Task: estimate the r²SCAN+rVV10 result for the (100) HgGeSe surface (C2/m) (terminated by Hg over Hg).
Answer: WF 4.28 eV

Q: What does DFT (r2SCAN) give for the (100) face of yttrium zirconium nitride Y<sub>4</sub>ZrN<sub>5</sub> (I4/m) (terminated by half a layer of YN over ZrN)?
A: The WF is 1.82 eV.

Task: estimate the DFT (r2SCAN) result for the (001) face of Rh-Zn compound RhZn<sub>13</sub> (C2/m) (terminated by Zn over Zn and 2 Zn).
Answer: WF 4.11 eV

Q: What does r²SCAN+rVV10 give for the (001) surface of BaMnSb2 (I4/mmm) (ending in half a plane of Sb over Ba)?
A: The WF is 4.69 eV.

Task: estimate the DFT (r2SCAN) result for the (101) face of lanthanum yttrium tin oxide La<sub>2</sub>Y<sub>2</sub>Sn<sub>2</sub>O (I4/mmm) (terminated by La over Sn).
Answer: WF 2.62 eV

Q: What does DFT (r2SCAN) give for the (001) face of Sr-Pd-Cu-Sn compound Sr<sub>2</sub>Pd<sub>3</sub>CuSn<sub>4</sub> (P-4m2) (terminated by half a layer of Sr over Sn)?
A: The WF is 2.44 eV.

Q: What does DFT (r2SCAN) give for the (11-20) face of lanthanum iron boride LaFe<sub>12</sub>B<sub>6</sub> (R-3m) (terminated by LaFe<sub>2</sub>B<sub>2</sub> over 3 Fe)?
A: The WF is 3.46 eV.

Q: What does DFT (r2SCAN) give for the (111) face of Na-Au compound NaAu<sub>2</sub> (Fd-3m) (terminated by half a layer of Au over Na)?
A: The WF is 3.48 eV.

Task: estimate the DFT (r2SCAN) result for the (001) face of Fe-Pd compound Fe<sub>3</sub>Pd<sub>4</sub> (C2/m) (terminated by Pd over Pd and Fe).
Answer: WF 4.38 eV

Q: What does DFT (r2SCAN) give for the (100) LaCr<sub>2</sub>Si<sub>2</sub>C surface (P4/mmm) (terminated by half a layer of CrSi<sub>2</sub> over LaCrC)?
A: The WF is 4.75 eV.

Q: What does DFT (r2SCAN) give for the Fe2NdSi2 (103) surface (I4/mmm) (Fe termination above Si)?
A: The WF is 3.72 eV.

Q: What does DFT (r2SCAN) give for the (110) face of Cr-Ga compound Cr<sub>3</sub>Ga (Pm-3n) (terminated by half a layer of Ga over 2 Cr)?
A: The WF is 4.37 eV.